At the SevenNet-l3i5 (machine-learned potential) level, dibarium stannate (Ba2SnO4) in #70 (remark: without LO-TO splitting) shows a highest phonon wavenumber at q = 0 (without LO–TO splitting) of 622 cm^-1.
According to HSE06, ReB2-type ruthenium diboride in #194 (remark: without LO-TO splitting) has a highest phonon wavenumber at q = 0 (without LO–TO splitting) of 741 cm^-1.